orthorhombic Y3ScGe8 [C222]
functional: r2SCAN+SOC
remark: doubtful: it includes the strain energy of another functional's geometry
mixing enthalpy with respect to I41/amd YGe2 and I41/amd ScGe2: 12.50 meV per atom

monoclinic YScGe4 [P2/c]
functional: vdW-DF2
remark: doubtful: it includes the strain energy of another functional's geometry
mixing enthalpy with respect to I41/amd YGe2 and I41/amd ScGe2: 14.33 meV per atom